{"compound": "BeHgZn3Se5", "space_group": "#5", "system": "C2 order with 50% unlike pairs", "method": "r²SCAN", "electron effective mass [electron masses]": 0.13}
{"compound": "C10F4N4S4", "space_group": "#14", "method": "r²SCAN", "electron effective mass [electron masses]": 4.75}
{"compound": "Na2LiWO3Br3", "space_group": "#146", "method": "HSE06", "electron effective mass [electron masses]": 1.42}
{"compound": "Ca2TiSnO6", "space_group": "Fm-3m", "system": "on the lattice of Pb2TiSnO6", "method": "r2SCAN+rVV10", "remark": "doubtful", "electron effective mass [electron masses]": 2.44}
{"compound": "C6H2F4O2", "space_group": "P21/c", "method": "LDA", "electron effective mass [electron masses]": 0.73}
{"compound": "tetragonal urea (CH4N2O)", "method": "LDA", "electron effective mass [electron masses]": 0.79}
{"compound": "Sc2Se2S", "space_group": "#160", "method": "TASK", "electron effective mass [electron masses]": 0.75}
{"compound": "C8H8O2S2", "space_group": "#2", "method": "HSE06+D3", "electron effective mass [electron masses]": 3.53}
{"compound": "Pb3CdSe2Te2", "space_group": "#166", "system": "+1.5% biaxial strain in the (11-20) plane, other dimensions held", "method": "PBEsol", "electron effective mass [electron masses]": 0.15}
{"compound": "ZnGaAlS4", "space_group": "#82", "method": "r²SCAN", "electron effective mass [electron masses]": 0.28}
{"compound": "C2N2S3", "space_group": "#62", "method": "rVV10", "remark": "doubtful: it relaxed to a cell whose proportions differ from the given one's by over 8%", "electron effective mass [electron masses]": 0.78}
{"compound": "TeI4", "space_group": "#141", "system": "+2.4% biaxial strain in the (001) plane", "method": "LDA", "electron effective mass [electron masses]": 1.36}
{"compound": "Cd2Mg2SSe3", "space_group": "#156", "method": "PBEsol", "electron effective mass [electron masses]": 0.14}
{"compound": "C3NH5Cl", "system": "sheet", "method": "PBEsol", "remark": "doubtful: two programs disagree under PBEsol", "electron effective mass [electron masses]": 6.45}
{"compound": "NaPuCO5", "space_group": "#194", "system": "+1.2% biaxial strain in the (11-20) plane", "method": "r²SCAN", "remark": "doubtful", "electron effective mass [electron masses]": 4.99}
{"compound": "CsTlPdSe2", "space_group": "#44", "method": "LDA", "electron effective mass [electron masses]": 0.62}
{"compound": "Ag2Te", "space_group": "#63", "method": "r²SCAN", "remark": "doubtful", "electron effective mass [electron masses]": 0.24, "experiment": "Ag2Te (β, Fm-3m): electron mass 0.11 m_e"}
{"compound": "RbKCdO2", "space_group": "I4mm", "method": "revTPSS", "electron effective mass [electron masses]": 0.69}
{"compound": "Mg3LuSc2N3O3", "space_group": "#12", "method": "HSE06", "electron effective mass [electron masses]": 0.29}
{"compound": "Mg2HgZnS4", "space_group": "#156", "method": "LDA", "electron effective mass [electron masses]": 0.16}
{"compound": "ScHfNO2", "space_group": "I212121", "system": "+1% biaxial strain in the (001) plane", "method": "LDA", "electron effective mass [electron masses]": 0.61}
{"compound": "CH7N3O3", "space_group": "P21/c", "method": "LDA", "remark": "doubtful", "electron effective mass [electron masses]": 8.88}
{"compound": "C8H10ClNO", "space_group": "#2", "method": "HSE06+D3", "electron effective mass [electron masses]": 3.25}
{"compound": "Na2CN2", "space_group": "C2/m", "system": "+1% biaxial strain in the (001) plane", "method": "r²SCAN", "electron effective mass [electron masses]": 0.71}